We ran LDA on calcium carbonate-IIIb(100) (8.7 Å film) and found that its IP is 5.91 eV.

We ran GGA-PBEsol on a film, in (110) orientation, of iron tetraphosphide (about 9 Å thick, with Sb for the outermost P) and found that its IP is 4.51 eV.

When Po substituting for Te in a sheet of TeSe2 (1 in 12) is calculated with r²SCAN (remark: doubtful), the IP is 5.53 eV.

When the (010) surface of Ba3WO6 in C2/m (12.1 Å film) is calculated with HSE12, the IP is 5.82 eV.

We ran r²SCAN on the (110) surface of Li4UO5 in I4/m (18.9 Å film) and found that its IP is 5.68 eV.

We ran HISS on yttrium indate(100) in Pnma (8.7 Å film) and found that its IP is 7.27 eV.

When RbFr4Br5(010) in Immm (3.6 Å film) is calculated with HSE, the IP is 6.21 eV.

When Ca2BN2Cl(001) in Pnma (9.0 Å film) is calculated with optB88-vdW, the IP is 2.97 eV.

When AlSr2GeP(010) in P21/m (16.9 Å film) is calculated with LDA, the IP is 3.21 eV.

We ran HSE on Sn3GeSe4(110) in P2/c (10.5 Å film) and found that its IP is 4.35 eV.

We ran HISS on a two-dimensional crystal of ScTeI in Pmmn (1 layer) and found that its IP is 5.91 eV.

We ran HSE on strontium metavanadate(110) in C2/m (10.0 Å film) (remark: doubtful: the cells may differ in a second way, such as a distortion that only some of them made, so their differences needn't come from the stated change) and found that its IP is 7.45 eV.

When a two-dimensional crystal of bismuth selenide iodide in P21/m (3 layers) is calculated with rVV10, the IP is 6.09 eV. In the lab, BiSeI (Pnma) shows an ionisation energy of 6.3 eV (approximate; BiOI contamination observed on sample surface).

When ZrCu2Tl2S4(010) in C2/m (7.4 Å film) is calculated with GGA-PBEsol, the IP is 5.09 eV.

We ran WC on a two-dimensional crystal of TiHf3Se8 and found that its IP is 5.55 eV.

We ran r²SCAN on Al5NAs4(010) in Cm (3.8 Å film) and found that its IP is 5.83 eV.

We ran BLYP on lead hafnium oxide(11-20) in R-3 (11.0 Å film) and found that its IP is 5.73 eV.

When CdCaBaPAs(100) in Cmc21 (6.5 Å film) is calculated with GGA-PBEsol, the IP is 3.69 eV.

We ran HSE on a two-dimensional crystal of Zr2Hf3S4Se6 and found that its IP is 6.36 eV.

When a two-dimensional crystal of Pt3SnS4Se4 in Cm (2 layers) is calculated with LDA (remark: doubtful), the IP is 5.93 eV.

We ran r²SCAN on ZnCuLuAs2(11-20) in P3m1 (6.0 Å film) and found that its IP is 4.37 eV.

When the (11-20) surface of Na2ScO6I in R-3 (8.2 Å film) is calculated with HSE, the IP is 7.24 eV.

We ran r²SCAN on wolframite-type iron(II) tungstate(001) (9.8 Å film) and found that its IP is 5.62 eV.

We ran HSE12+SOC on SnPb3SSe3(010) in Cm (6.4 Å film) and found that its IP is 4.89 eV.